the reaction Ru(PhEt)* → Ru(cyclo[C(CH2CH2)CHCHCHCHCH])* + H* on Ru(10-15), PhEt: ethylbenzene
functional: rev-vdW-DF2
transition-state C–H bond length for the bond being broken: 1.49 Å
magnitude of the TS imaginary frequency with the slab atoms held fixed: 892 1/cm
net charge on the adsorbate at the saddle point (Bader partitioning): -0.35 e
ZPE difference between transition state and initial state: -0.13 eV